DFT results

formula	space group	system	theory	density of electronic states g(E) within roughly 0.2 eV on either side of the Fermi level [states/eV per atom]
GeSeTe	Pmm2	isolated sheet, 5 layers	HSE06+D3(BJ)	0.187
ScRh3	Pm-3m	(311) surface, 7.0 Å film	r2SCAN+rVV10	0.990